DFT results

ZnGa<sub>2</sub>GeO<sub>6</sub> (space group P-3m1), point defect Ga<sub>Zn</sub><sup>×</sup>, 40-atom supercell by r²SCAN+D3(BJ) => calculated max. energy gap near E<sub>F</sub> 1.444 eV, calculated energy of the lowest unoccupied state relative to the highest occupied state 0.000 eV
In7P6Sb (space group R3m), neutral Sb interstitial, 42-atom cell, from the pure elements by r²SCAN+D3(BJ)-ATM (remark: doubtful: it includes the strain energy of another functional's geometry) => energy of formation 2.80 eV
scandium selenide (ScSe<sub>2</sub>), nanosheet by HISS => IP 7.08 eV
zinc oxide (ZnO) (space group R3m), (11-20)-oriented surface, thickness t = 8.1 Å by r2SCAN => γ<sub>surf</sub> 1.16 J/m²